Computed values

Q: What does SOGGA11 give for Y_Sc (next to 3 Ga, 1 Ni, 4 Ru and 6 Sc) in GaNiRu2Sc4 [R-3m, No. 166] (1/16 substitution)?
A: The density of states within about 0.4 eV of the Fermi level is 0.552 states/eV per atom.

Q: What does LDA give for ZnTe [P6422, No. 181]?
A: The calculated widest gap near the Fermi level is 0.373 eV and the calculated gap between filled and empty levels is 0.373 eV.
When ZnTe (zinc blende, F-43m) is measured, the band gap is 2.25 eV.

Task: estimate the LDA result for Sb substituting for Pb in tetragonal PbTiO3 [P4mm] (1 in 8).
Answer: calculated gap between filled and empty levels 0.000 eV

Q: What does LDA give for a (11-20) slab of InZnMoF6 [P312, No. 149] (11.0 Å thick film)?
A: The electron affinity is 3.7 eV.

Task: estimate the LDA result for an atomically thin sheet of NbSeTe [R3m, No. 160] (thickness of 2 layers).
Answer: density of states within about 0.2 eV of the Fermi level 1.006 states/eV per atom

Q: What does r²SCAN+SOC give for a (010) slab of Ga3InN2Sb2 [Cm, No. 8] (5.7 Å thick film) (remark: doubtful: it includes the strain energy of another functional's geometry)?
A: The surface energy is 0.5 J/m².

Q: What does HSE06 give for neutral Ru_Pt in AlCu2Pt4Ru [P4/mmm, No. 123] (pure-element reservoirs, 32-atom supercell) (remark: doubtful: it includes the strain energy of another functional's geometry)?
A: The formation energy is 0.8 eV.

Q: What does GGA-PBEsol give for a (100) slab of In3Ti4Hf2 [C2/m, No. 12] (6.9 Å thick film)?
A: The work function is 3.9 eV.

Q: What does r²SCAN give for Pt_Pd (9-fold site) in Ga6Pd4Ca [P-6m2, No. 187] (1/12 substitution)?
A: The density of states within about 0.4 eV of the Fermi level is 0.341 states/eV per atom.

Q: What does r²SCAN give for Sn substituting for Ga (site 3 of 3) in Ca2Zn3Ga4Si [C222] (1 in 12)?
A: The substitution energy is 0.7 eV.

Q: What does HSE06 give for a (110) slab of BiTaTi2 [P4/mmm, No. 123] (9.8 Å thick film)?
A: The work function is 4.2 eV.

Q: What does rVV10 give for Fe_Al in Al2CuNi [Fm-3m, No. 225] (1/16 substitution) (remark: doubtful: it includes the strain energy of another functional's geometry)?
A: The substitution energy is 0.9 eV.

Task: estimate the optB88-vdW result for Pt2W2NbSi6 [Cm, No. 8].
Answer: density of states within about 0.4 eV of the Fermi level 0.453 states/eV per atom

Task: estimate the GGA-PBEsol result for a neutral Cu vacancy in CuBi3O6 [P2/m] (40-atom cell) (remark: doubtful: the result may have an error that comes from the set-up or the analysis).
Answer: calculated widest gap near the Fermi level 0.267 eV

Q: What does LDA give for neutral Sr_Al in Al2NbSr3O9 [P-3m1, No. 164] (pure-element reservoirs, 45-atom supercell) (remark: doubtful: it includes the strain energy of another functional's geometry)?
A: The formation energy is 7.0 eV.

Task: estimate the GGA-PBEsol result for GaAl3InBP6 [Cm].
Answer: mean electron effective mass 0.38 electron masses